Simulation summary

Compound	System	Functional	Remark	Result
Hf-doped ZnO (P63mc, 2.78% of Zn sites substituted, 1.2×10²¹ cm⁻³)	periodically repeated neutral dopants, lattice constants fixed at the undoped r2SCAN values, no SOC	TASK on r²SCAN geometries	the same calculation in HSE06 missed its lab check	conductivity effective mass along c (pristine host, rigid-band model, same electron density) 0.528 mₑ; in-plane (⊥ c) electron optical mass for the rigid-band host at equal carrier concentration 0.550 mₑ
gaseous CoCl2	name: cobalt dichloride	ωB97X-D3(BJ)	-	center–ligand internuclear distance R(Co–Cl) 2.091 Å; θ_Cl-Co-Cl 180 °